Calculated properties

* GaPdMg6Ba2 (R-3m): r2SCAN quadrupole coupling size (Mg) 10.8 MHz, highest NQR line (Mg) 3.24 MHz, field gradient Vzz (Pd) -6.34 ×10²¹ V/m², field gradient's asymmetry (Pd) 0.00, quadrupole coupling size (Pd) 101 MHz, highest NQR line (Pd) 30.4 MHz